| compound | symmetry | observed | theory | enthalpy of formation [eV per atom] |
|---|---|---|---|---|
| δ′-niobium mononitride | P6<sub>3</sub>/mmc | NbN (ε, hexagonal, P63/mmc): formation enthalpy = -234 kJ/mol | PET-MAD-S 1.6 (machine-learned potential) | -1.34 |